Computed values

Task: estimate the HSE06 result for tetragonal ordered Al<sub>0.5</sub>In<sub>0.5</sub>N [P4/mmm].
Answer: V/N 10.6 Å^3/atom